Calculated properties

- rutile HfO2, neutral hafnium vacancy, 24-atom cell: DFT (r2SCAN) (remark: doubtful: two programs disagree under PBEsol) net spin magnetisation per cell 4.001 μB, maximum local spin moment 0.688 μB
- Rh2Pt7 (P-31m, no. 162), (10-10) face, 4.1 Å film: DFT-PBEsol specific surface energy 2.50 J/m^2
- TiTa2NbC4 (P4/mmm, no. 123), neutral titanium on the tantalum site, 32-atom cell, from the pure elements: PET-MAD-S 1.6 (machine-learned potential) formation enthalpy -0.76 eV
- Pd3AuBi6Sb2 (R-3, no. 148), (0001) face, 7.9 Å film: hybrid DFT (HSE06) theoretical energy band gap 0.00 eV
- B1 NaCl, (001) face, 8.4 Å film: DFT (r2SCAN) ionization potential 7.06 eV [experimental value: NaCl (Fm-3m): ionisation energy 9 eV]
- Ti4SnBiN2 (P-6m2): PBEsol+DMFT largest long-lived d-shell local moment in the paramagnetic state 0.129 μB, maximum instantaneous local moment of a d shell 1.574 μB
- Ta2TiW3Mo10 (Pmmm): EAM (force field) modulus of rigidity (Hill average) 114.0 GPa, E_VRH 298.9 GPa, ω_max(Γ) of the simulation cell 292.5 cm^-1, ΔH_mix relative to TaW2Mo5 (P42/mmc) and TaTi2Mo5 (P42/mmc) 0.271 meV atom⁻¹, Voigt-Reuss-Hill Poisson ratio ν_VRH 0.311, longitudinal wave velocity of the polycrystalline aggregate 5.783 km/s
- TiMo2S5Se (Cm, no. 8): r2SCAN+D3(BJ) (remark: doubtful: the gap is so narrow that the bands may be crossed or inverted) theoretical energy band gap 0.03 eV
- SrNiIn (Pnma, no. 62): DFT (r2SCAN) electronic density of states near the Fermi level (within about 0.4 eV) 0.642 states/eV per atom
- CaLaAuZn (F-43m, no. 216), (110) face, 10.3 Å film: hybrid DFT (HSE06) electron work function 2.97 eV
- V3W3Mo2 (Immm), (100) surface, 7.7 Å film: DFT (r2SCAN) specific surface energy 3.60 J/m^2
- Ti2PtSi2 (P4/mbm, no. 127), neutral boron at an interstitial site, 30-atom cell, from the pure elements: hybrid DFT (HSE06) (remark: doubtful: it includes the strain energy of another functional's geometry) formation enthalpy 0.97 eV
- ordered CoGa0.75Al0.25 (P4/mmm, no. 123), (110) face, 10.0 Å film: DFT (LDA) electronic density of states near the Fermi level (within about 0.2 eV) 0.623 states/eV per atom
- La6AlTe2 (P-62m, no. 189), (10-10) face, 14.9 Å film: DFT (r2SCAN) electronic density of states near the Fermi level (within about 0.2 eV) 1.237 states/eV per atom
- W7Mo5 (C2/m), (100) surface, 6.7 Å film: hybrid DFT (HSE06) electronic density of states near the Fermi level (within about 0.2 eV) 0.612 states/eV per atom
- NaCl-type MgSe, niobium-on-magnesium substitution, 1 in 16: DFT-PBEsol net spin magnetisation per cell 2.998 μB, maximum local spin moment 1.862 μB
- ScNbB3 (Cmcm, no. 63), neutral boron self-interstitial, 50-atom cell: DFT (r2SCAN) electronic density of states near the Fermi level (within about 0.4 eV) 0.266 states/eV per atom
- Rb2PdH2 (I4/mmm, no. 139), (001) face, 6.3 Å film: MACE-MPA-0 (machine-learned potential) specific surface energy 0.12 J/m^2
- Hf4Zr2C3N3 (Pmm2, no. 25), neutral hafnium vacancy (site 1 of 4), 24-atom cell: DFT (r2SCAN) electronic density of states near the Fermi level (within about 0.4 eV) 0.151 states/eV per atom
- bct Sn (I4/mmm), (101) surface, 12.8 Å film: hybrid DFT (HSE06) (remark: doubtful: it includes the strain energy of another functional's geometry) specific surface energy 0.35 J/m^2 [experimental value: Sn (I41/amd): mean surface energy 0.685 J/m² (at the melting point)]
- MgLa2Al (Fm-3m), (110) surface, 8.1 Å film: hybrid DFT (HSE06) (remark: doubtful: it includes the strain energy of another functional's geometry) specific surface energy 0.91 J/m^2
- Mg3Y3PtCuAl (P3): HSEsol electronic density of states near the Fermi level (within about 0.4 eV) 0.585 states/eV per atom
- YZr2Ga (Cmcm, no. 63), (110) face, 8.3 Å film: HSE12s electron work function 3.10 eV
- PtAg3 (Pm-3m), Fe substituting for Pt, 1 in 8: r2SCAN+rVV10 (remark: doubtful: the run may have ended in a false, metastable or unconverged electronic or spin state) substitution energy 1.37 eV
- Co3Ag2Al (C2/m, no. 12): PBEsol+DMFT largest long-lived d-shell local moment in the paramagnetic state 1.082 μB, maximum instantaneous local moment of a d shell 1.669 μB, quasi-particle mass in units of the bare band mass 2.817
- Mn3Fe3Ni (R3m, no. 160): BEEF-vdW electronic density of states near the Fermi level (within about 0.4 eV) 1.277 states/eV per atom, spin polarization around the Fermi energy 16.13 %, maximum local spin moment 3.032 μB
- Zn2PbTe4 (Fmm2): DFT-PBEsol electronic density of states near the Fermi level (within about 0.4 eV) 0.354 states/eV per atom
- VO (R-3m, no. 166): DFT-PBEsol heat of formation -1.74 eV atom⁻¹ [experimental value: VO (face-centred cubic, Fm-3m): formation enthalpy -431.8 kJ/mol, or -2.238 eV/atom (298 K)]
- Ti6Rh7Al16 (Fm-3m, no. 225): DFT (LDA) heat of formation -0.76 eV atom⁻¹
- CsCaHF2 (P4/mmm, no. 123): DFT (r2SCAN) theoretical maximum gap around the Fermi energy 4.904 eV, theoretical ε(lowest unoccupied) − ε(highest occupied) 4.904 eV
- half-Heusler HfIrAs (F-43m, no. 216): DFT (LDA) volume per atom 18.2 Å³/atom
- TlMnAlF6 (P312, no. 149), neutral thallium self-interstitial, 27-atom cell, from the pure elements: hybrid DFT (HSE06) (remark: doubtful: it includes the strain energy of another functional's geometry) formation enthalpy 2.69 eV